DFT results

When the dissociation of CoFCl$_{2}$ into CoCl$_{2}$ and F in the gas phase is calculated with r2SCAN-D4//ωB97X-D3(BJ) (remark: not checked against measurements), the bond cleavage energy at 0 K is 3.48 eV. We ran B3LYP-D4/C-PCM with no outer waters on the aqueous [Bi(C$_{6}$H$_{5}$N$_{3}$)(H$_{2}$O)$_{8}$]³⁺ ion (tricapped trigonal prismatic, singlet, ligand bound by 1 ring N, protonated at ring N; ligand, in any protonation state: benzotriazole) and found that its largest harmonic vibrational wave number ν̃ is 3828 cm⁻¹. When the reaction TaCl$_{5}$(PH$_{3}$)(g) + e⁻ → TaCl$_{4}$(PH$_{3}$)⁺(g) + Cl(g) + 2e⁻ is calculated with PBE0-D3(BJ)//ωB97X-D3(BJ) (remark: not checked against measurements), the thermodynamic threshold (T = 0 K) is 10.43 eV. We ran r2SCAN on Re substituting for Mo at the Σ5 (310)[001] symmetric tilt grain boundary in bcc Mo (boundary decorated with one Re atom per 0.31 nm², elongated along its normal at 0 K with the cross-section held fixed, bicrystal cell of 52 sites, smallest width 5.2 Å, interboundary distance 13 Å, strain computed from the undecorated bicrystal's length) and found that its distance between the Mo-Mo neighbours that the load stretches most (at the highest stress) is 3.37 Å, its radius of the largest void, to the nearest nucleus (at the highest stress) is 2.4 Å and its largest lateral slip between neighbouring atoms (at the highest stress) is 0.4 Å. When the reaction Br(g) → Br(surface) on bare buckled-dimer Ge(100), p(2×2) cell, following bromine adsorption to 9.4 × 10¹⁴ cm⁻² (periodic surface cell, 1.28 nm² in area) is calculated with HSE06//r2SCAN+rVV10 (remark: r2SCAN+rVV10 missed its lab check on metals; a rebuilt layer, which a real surface needn't reach), the mean ΔE$_{rxn}$ from zero up to this coverage is -2.47 eV. When LaScO$_{3}$ perovskite ((110) epitaxial film at a biaxial misfit strain of 0%, P$\bar{1}$ phase) is calculated with r2SCAN+rVV10 (remark: not checked against measurements), the O-projected weight of the valence band edge is 0.95, the relative contribution of Sc orbitals to the CB edge is 0.58 and the relative contribution of La orbitals to the CB edge is 0.37. We ran PBEsol on HSE06 geometries on a Si dangling bond (backed by three Si) (charge 0; spin moment 1 μB; 0.7 Å into the Si from the interface; nearest its centre are Si at 0.0 Å, Si at 2.3 Å and Si at 2.3 Å) in a stack of HfSiO$_{4}$/Si(001) stack (remark: atoms' shifts narrowly missed their lab check; one small model of the interface) and found that its initial-state O 1s binding energy shift due to the defect, for a single atom 3.9 Å from the defect centre is -0.01 eV, its initial-state Si 2p binding energy shift due to the defect, for a single atom 3.9 Å from the defect centre is 0.00 eV, its defect-induced ΔE$_{B}$(Si 2p) (initial state, averaged over 4 atoms 4.0 Å from the defect center) is 0.01 eV, its initial-state O 1s binding energy shift due to the defect, for a single atom 4.1 Å from the defect centre is 0.01 eV and its initial-state O 1s binding energy shift due to the defect, for a single atom 4.2 Å from the defect centre is -0.01 eV. When interstitial O near the Si$_{4}$O$_{5}$N$_{2}$/Si(001) interface (5.0 Å into the amorphous Si4O5N2 from interface 2, bonded to 1 N + 1 Si at charge 0, bonded to 2 Si at charge -2) is calculated with TASK (remark: one site in one model; shallow levels aren't counted; its depth differs with its charge), the equilibrium trap charge state with E$_{F}$ at E$_{v}$ of Si is 0.00 e and the charge state of lowest formation energy at the Si conduction band minimum is -2 e. We ran optB88-vdW//rev-vdW-DF2 on an adlayer of CN on Al-terminated γ-TiAl(110) (1.37 nm² cell) (remark: not checked against measurements; the surface itself rearranges; at best metastable in rev-vdW-DF2; lies above a mixture of thinner and denser layers in rev-vdW-DF2; may be far too high, as forms that rebuild the surface were set aside) and found that its average formation energy per adsorbate at a coverage of 10.2 nm⁻², relative to gas-phase CH$_{4}$, NH$_{3}$ and H$_{2}$ is 1.31 eV and its average formation energy per adsorbate at a coverage of 13.9 nm⁻², relative to gas-phase CH$_{4}$, NH$_{3}$ and H$_{2}$ is 1.46 eV. When aqueous [FeCl4]⁻ (tetrahedral, sextet) is calculated with B3LYP-D4/C-PCM with no outer waters, the largest harmonic vibrational wave number ν̃ is 354 cm⁻¹. When loss of one I atom from adsorbed AlClI$_{3}$ to the surface, forming AlClI$_{2}$* and I*, on Al-terminated Al$_{3}$Ta(110) is calculated with RPBE//rev-vdW-DF2 (remark: a bond is so stretched that an adsorbate may be little more than its pieces), the energy barrier for the surface reaction from the adsorbed initial state is 0.02 eV. When the gas-phase reaction RuO4 + Si(NH2)(OSiH3)3 → RuO3(OSi(OSiH3)3)(NH2) (second reactant: a molecular model of an amino group on oxide; surface modeled: silicon oxynitride) is calculated with transition-state theory with Eckart tunneling on r2SCAN-D4//ωB97X-D3(BJ) (ωB97X-V for some structures) (remark: not checked against measurements; one step's saddle wasn't found in DFT), the base-10 logarithm of the limiting high-pressure rate constant k$_{∞}$ in cm³ molecule⁻¹ s⁻¹ at 100 °C is -26.2, the base-10 logarithm of the limiting high-pressure rate constant k$_{∞}$ in cm³ molecule⁻¹ s⁻¹ at 200 °C is -24.1, the base-10 logarithm of the limiting high-pressure rate constant k$_{∞}$ in cm³ molecule⁻¹ s⁻¹ at 300 °C is -22.7 and the base-10 logarithm of the limiting high-pressure rate constant k$_{∞}$ in cm³ molecule⁻¹ s⁻¹ at 400 °C is -21.7. We ran r2SCAN+rVV10 on wurtzite AlN with Ca on 12.5% of the cation sites and Zr on 12.5% of the cation sites (stress-free, one quasi-random Al36Ca6Zr6N48 cell) and found that its density (ρ) is 3.593 g/cm3, its effective polar phonon frequency normal to the c axis is 579 cm⁻¹ and its effective frequency of polar phonons polarised along c is 495 cm⁻¹. When gaseous BCl2(NHtBu) (name: (tert-butylamino)dichloroborane) is calculated with B2GP-PLYP-D3(BJ)//ωB97X-D3(BJ) (remark: not checked against measurements; the ion is at best metastable; a dipole-bound anion wouldn't show in this basis), the electron affinity (adiabatic) is -0.65 eV. We ran r2SCAN + SOC on orthorhombic GeLuPd$_{2}$ (space group Pnma) (r2SCAN-relaxed structure, c < b < a) and found that its Sharvin conductance per unit area through the (111) plane is 0.221 ×10¹⁵ S/m². When a vacancy of O next to a vacancy of O in wurtzite ZnO (space group P63mc) (charge +2) is calculated with r2SCAN (remark: such values missed their lab check), the defect-induced change in the 1s binding energy of one oxygen atom 2.6 Å from the center of the defect (initial-state model, relative to the perfect crystal) is 0.93 eV, the initial-state ΔE$_{B}$(O 1s), defective minus perfect crystal, for a single atom 2.7 Å from the defect centre (lower signed value of 2 site types there) is 0.88 eV, the initial-state O 1s core-level binding energy shift relative to the pristine crystal for an atom 2.7 Å from the defect center (higher value of 2 inequivalent site types at that distance) is 0.95 eV, the defect-induced change in the 1s binding energy of one oxygen atom 2.8 Å from the center of the defect (initial-state model, relative to the perfect crystal) is 1.02 eV, the initial-state O 1s core-level binding-energy shift relative to the perfect crystal, averaged over 2 atoms 3.5 Å from the defect center is 0.69 eV and the initial-state O 1s core-level binding energy shift relative to the pristine crystal, averaged over 2 atoms at 4.2 Å from the defect center (lower value of 2 inequivalent site types at that distance) is 0.66 eV. When Ta impurity in tetragonal tungsten disilicide (space group I4/mmm) (chemical potentials bounded by the elemental phases or spontaneous vacancy formation, competing compounds not considered) is calculated with r2SCAN (remark: not checked against measurements; may not be converged with the cell's size; this route is in doubt), the equilibrium interstitial diffusion activation energy Q in the W-rich limit, measured from its lowest-energy site is 10.28 eV and the equilibrium interstitial diffusion activation energy Q in the Si-rich limit, measured from its lowest-energy site is 11.21 eV. When the RuAl(110) surface carrying 1.0 adsorbed sulfur atoms per nm², with no adsorbates beforehand (periodic surface cell, 1.00 nm² in area) is calculated with r2SCAN+rVV10 (remark: from a provisional projection; r2SCAN+rVV10's magnetism here may be an artefact), the mean S-Ru ICOHP (added S bonded to 1 Al and 2 Ru) is -3.52 eV, the mean S-Ru bond order ICOBI (added S bonded to 1 Al and 2 Ru) is 0.60, the mean S-Al ICOHP (added S bonded to 1 Al and 2 Ru) is -4.27 eV and the mean S-Al bond order ICOBI (added S bonded to 1 Al and 2 Ru) is 0.58. We ran LAK + Boltzmann transport with a constant relaxation time on tetragonal AuNa$_{2}$ (space group I4/mcm) (relaxed using the r2SCAN functional) (remark: the same calculation in r2SCAN missed its lab check on Hall coefficients for a constant mean free path; a component's sign depends on the scattering that is assumed; so anisotropic that a polycrystal's value can lie far from the mean) and found that its low-field ordinary Hall constant at 295 K for a field applied along the a direction (positive if hole-like) is -1.33 ×10⁻¹⁰ m³/C, its ordinary weak-field Hall coefficient at 295 K with the field along the c axis (negative for electron-like carriers) is 1.07 ×10⁻¹⁰ m³/C and its orientationally averaged weak-field ordinary Hall coefficient at 295 K is -0.528 ×10⁻¹⁰ m³/C. When the gas-phase reaction SiF3N(CH3)2 → CH3NCH2 + SiHF3 is calculated with rev-vdW-DF2//PBE0-D3(BJ) (remark: not checked against measurements), the ΔH$_{r}$(T = 298 K) is 154.2 kJ mol⁻¹. We ran B2GP-PLYP-D3(BJ)//ωB97X-D3(BJ) on the gas-phase dissociation MoCl5(SMe) → MoCl4(SMe) + Cl (remark: not checked against measurements) and found that its bond cleavage energy at 0 K is 1.05 eV. When gaseous Ta(O)H (name: hydridooxotantalum) is calculated with PBE0-D3(BJ)//ωB97X-D3(BJ) (remark: the singlet is spin-contaminated, so the true gap may differ much; a ground state's spin is unsure), the electronic energy of the singlet state with respect to the triplet state is 0.11 eV. When wurtzite AlN with O on 12.5% of the anion sites and compensating vacancies on 4.17% of the cation sites (stress-free, Al46N42O6 cell) is calculated with r2SCAN (remark: the same calculation in HSE06 missed its lab check), the theoretical band gap E$_{g}$ (counting any defect levels) is 3.76 eV. We ran RPBE on the (413) twin boundary in MoSi$_{2}$ with the C11b structure (remark: not checked against measurements) and found that its E$_{GB}$ is 1.985 J/m². When a layer of adsorbed CH on β-Mo$_{2}$N(001) with mixed Mo/N termination (slab area 1.08 × 10⁻¹⁴ cm² per cell) is calculated with RPBE//rev-vdW-DF2 (remark: not checked against measurements), the average formation energy per adsorbed species at 0.9 per square nanometre, relative to CH$_{4}$ and H$_{2}$ in the gas phase is 0.78 eV, the average formation energy per adsorbed species at 3.7 per square nanometre, relative to CH$_{4}$ and H$_{2}$ in the gas phase is 1.03 eV and the average formation energy per adsorbed species at 5.6 per square nanometre, relative to CH$_{4}$ and H$_{2}$ in the gas phase is 1.20 eV. We ran r2SCAN+rVV10 on the etch step *Hf + *OH + HBr(g) → *Hf-Br + H2O(g) (HBr turning OH into H2O; once the site has reacted with 1 HBr) on bare amorphous HfO2 (1.19 nm² cell) (remark: one patch of a glass that a learned potential made) and found that its q$_{Bader}$(O, reacting atom) at the TS is -1.29 e, its q$_{Bader}$(Br, reacting atom) at the TS is -0.52 e and its q$_{Bader}$(H, reacting atom) at the TS is 0.45 e. We ran HSE06 on r2SCAN+rVV10 geometries on monoclinic (P21/c) Hf0.5Zr0.5O2 (clamped to the polar phase's (001) plane at -3% biaxial strain, in its own lowest orientation, one quasi-random Hf16Zr16O64 cell) (remark: not checked against measurements) and found that its theoretical band gap E$_{g}$ is 5.46 eV. We ran optB88-vdW//r2SCAN+rVV10 on the reaction H2 → H* + H* on OH-terminated disordered RuO$_{2}$ layer on Ru(0001) at 3.8 OH/nm², modelling native ruthenium oxide (1.57 nm² of surface per supercell) (remark: r2SCAN+rVV10 missed its lab check on barriers; its electronic state is in doubt; one patch of a glass that a learned potential made) and found that its barrier height measured from the adsorbed state is 0.07 eV and its ΔE‡ relative to the separated reactants is -0.09 eV. When 2H-WS2 (P63/mmc) with Br on 6.25% of the S sites (2.3×10²¹ cm⁻³) (bulk layered crystal, periodic array of neutral dopants, at the undoped r2SCAN+rVV10 lattice, no spin-orbit coupling) is calculated with LAK on r2SCAN+rVV10 geometries (remark: the same calculation in HSE06 missed its lab check), the optical effective mass along the c axis (undoped host, rigid bands, same electron concentration) is 0.753 m_e and the optical effective mass perpendicular to the c axis (undoped host, rigid bands, same electron concentration) is 0.602 m_e. When NiCuSb2 (space group P-3m1) is calculated with r2SCAN + Boltzmann transport (remark: this method missed its lab check), the electron mean free path λ along a at 295 K, from the ρλ product and the phonon-limited resistivity is 13.0 nm, the c-axis electron mean free path at 295 K, ρλ/ρ$_{ph}$ is 11.5 nm, the current-weighted electron MFP along a at 295 K is 14.0 nm and the current-weighted electron mean free path along the c axis at 295 K is 12.9 nm. When the band of the O-H stretch of hydrogen-bonded OH bonded to Si (9 modes per cell) on β-Si$_{3}$N$_{4}$(0001) with 6.0 OH/nm² and 6.0 NH/nm² (computational cell 1.5 nm² in area) is calculated with PBEsol (remark: not checked against measurements; rough, from few k-points), the IR intensity per cell summed over both in-plane directions is 7900 km/mol. When the gas-phase dissociative ionization e⁻ + Zr(MeCp)2Me → Zr(MeCp)2 + CH3⁺ + 2 e⁻ is calculated with r2SCAN-D4//ωB97X-D3(BJ) (remark: not checked against measurements), the thermodynamic threshold (T = 0 K) is 12.91 eV.